Calculated properties

tetragonal Co3Pd5 intermetallic [P4/mmm, #123] was studied in GGA-PBEsol, where its D(E) averaged from about 0.2 eV below to about 0.2 eV above E_F equals 1.050 states/eV per atom, its spin polarization near the Fermi level equals -69.32 %, its maximum atom-resolved spin moment equals 1.988 Bohr magnetons and its atomic orbital magnetic moment (most magnetic element) equals 0.100 Bohr magnetons.

trigonal La2GeBr2 [P-3m1, #164] (using the La2SiBr2 cell parameters) was studied in HSE12s, where its calculated bandgap energy equals 0.5 eV.